Simulation summary

According to r²SCAN, Co1 Ga2 La8 (C2/m) has an electric field gradient (EFG) Vzz at cobalt nuclei of -0.79 ×10²¹ V/m², a ηQ(Co) of 0.94, a size of the Co NMR quadrupolar coupling CQ of 8.02 MHz, a Co NQR frequency ν_NQR (highest line) of 1.56 MHz, an electric field gradient (EFG) Vzz at gallium nuclei of -3.00 ×10²¹ V/m² and a ηQ(Ga) of 0.65.